{"compound": "AlIn3N2PAs", "space_group": "P1", "system": "-1% uniaxial strain along [001]", "method": "PET-MAD-S 1.6 (machine-learned potential)", "lowest optical phonon at the zone centre (negative if imaginary) [cm⁻¹]": 83.75}
{"compound": "In4SbPBi2", "space_group": "I-4", "system": "+2% biaxial strain in the (001) plane", "method": "MACE-MPA-0 (machine-learned potential)", "lowest optical phonon at the zone centre (negative if imaginary) [cm⁻¹]": 35.22}
{"compound": "tetragonal Ba4Se3Te", "space_group": "I4/mmm", "system": "+1% [110] uniaxial strain, lateral dimensions fixed", "method": "r²SCAN", "lowest optical phonon at the zone centre (negative if imaginary) [cm⁻¹]": 48.87, "mean electronic relative permittivity": 4.883, "long-wavelength refractive index (mean over directions)": 2.210}
{"compound": "tetragonal intermetallic Ta2NbGa2", "space_group": "P4/mbm", "method": "HSE06", "lowest optical phonon at the zone centre (negative if imaginary) [cm⁻¹]": 74.61}